DFT results

Ga3AlN2P2 in No. 8, +0.75% uniaxial strain parallel to [010]; PBEsol (remark: without LO-TO splitting); maximum zone-center phonon frequency (no LO-TO splitting): 561 cm-1
AgGaSeTe in No. 9, at a pressure of 6 GPa; r2SCAN (remark: without LO-TO splitting); maximum zone-center phonon frequency (no LO-TO splitting): 267 cm-1
MoPd3 in No. 194; PET-OMat-S (machine-learned potential) (remark: without LO-TO splitting); maximum zone-center phonon frequency (no LO-TO splitting): 214 cm-1
MnPdNi2 in No. 123; PET-OMat-S (machine-learned potential) (remark: without LO-TO splitting); maximum zone-center phonon frequency (no LO-TO splitting): 257 cm-1